First-principles data

a single Ag adatom on Ti(0001) under 3% of biaxial tension was studied in transition-state theory on PBEsol (remark: not checked against measurements; only a scale, as the barrier is under 3 kT), where its rate per path of hopping in the easiest direction (25 °C) equals 2e+11 s⁻¹, its rate per path of hopping in the easiest direction (100 °C) equals 3.1e+11 s⁻¹, its rate per path of hopping in the easiest direction (250 °C) equals 5e+11 s⁻¹ and its rate per path of hopping in the easiest direction (400 °C) equals 6.4e+11 s⁻¹.
oxygen interstitial near the heterointerface of an amorphous SiO2 film on amorphous InGaZnO4 (5.7 Å into the amorphous InGaZnO4 from interface 1, bonded to 1 In + 1 O + 1 Zn at charge +2, bonded to 2 Ga + 1 In + 1 Zn at charge -2) was studied in TASK (remark: one site in one model; shallow levels aren't counted; includes a wider rearrangement of the stack; the defect moves or rebonds away from this site; its depth differs with its charge), where its stable charge with the Fermi level at the VBM of amorphous InGaZnO4 equals 2 e and its stable charge with the Fermi level at the CBM of amorphous InGaZnO4 equals -2 e.
HCl adsorbed on θ-CuAl2(101) (Al/Cu-terminated) was studied in detailed balance with unit sticking on r²SCAN+rVV10//rev-vdW-DF2 (remark: the same calculation in rev-vdW-DF2 missed its lab check on binding energies), where its log10 of the desorption rate constant in s⁻¹ (200 °C) equals 11.6, its log10 of the desorption rate constant in s⁻¹ (300 °C) equals 12.0 and its log10 of the desorption rate constant in s⁻¹ (400 °C) equals 12.2.
Within HSE06, Mg on Si's site next to interstitial C in 4H-SiC (space group P63mc) (4H polytype, charge -1, spin 1/2, on the quasi-cubic site of Si, about Cs symmetry, nucleus: Mg with 5 C at 2.05 to 2.22 Å, part of the defect, 2.22 Å from the atom with the most spin) is found to have a quadrupole coupling eQVzz/h of ²⁵Mg of 17.1 MHz, a field-gradient asymmetry η of 0.22 and a net spin on the atom (in its Voronoi cell) of 0.001 electrons.